DFT results

RuRh (space group Pm3̄m, No. 221), lattice fixed to that of RhAl; HSE06; average DOS within approximately ±0.2 eV of the Fermi level 1.423 states/eV per atom; Fermi velocity averaged over the Fermi surface 4.177 10⁵ m/s